First-principles data

[DFT (PBEsol)] zinc blende gallium antimonide, O_{i}, in the lowest form on its migration path (remark: not checked against measurements): lowest principal value of the elastic dipole (positive if it expands the crystal) (charge 0) = 2.2 eV, middle principal value of the elastic dipole (positive if it expands the crystal) (charge 0) = 2.3 eV, highest principal value of the elastic dipole (positive if it expands the crystal) (charge 0) = 8.8 eV
[DFT (PBEsol)] alpha-quartz germania [P3121, #152], F_{O}–V_{O} center, in the lowest form on its migration path (remark: a rival form or path lies close; not checked against measurements): lowest principal value of the elastic dipole (positive if it expands the crystal) (charge +1, Fermi level at the valence band top) = -3.3 eV, middle principal value of the elastic dipole (positive if it expands the crystal) (charge +1, Fermi level at the valence band top) = -3.2 eV, highest principal value of the elastic dipole (positive if it expands the crystal) (charge +1, Fermi level at the valence band top) = 1.5 eV
[HSE06 hybrid DFT] wurtzite aluminum nitride, V_{N}–H_{i} center, in its lowest form at each charge (remark: not checked against measurements): lowest principal value of the elastic dipole (positive if it expands the crystal) (charge -2, Fermi level at the valence band top) = -2.4 eV, middle principal value of the elastic dipole (positive if it expands the crystal) (charge -2, Fermi level at the valence band top) = 8.8 eV, highest principal value of the elastic dipole (positive if it expands the crystal) (charge -2, Fermi level at the valence band top) = 12.5 eV
[HSE06 hybrid DFT] alpha-aluminum oxide [R-3c, #167], F_{O}–H_{i} center, in its lowest form at each charge (remark: not checked against measurements): lowest principal value of the elastic dipole (positive if it expands the crystal) (charge 0) = 4.3 eV, middle principal value of the elastic dipole (positive if it expands the crystal) (charge 0) = 7.5 eV, highest principal value of the elastic dipole (positive if it expands the crystal) (charge 0) = 14.7 eV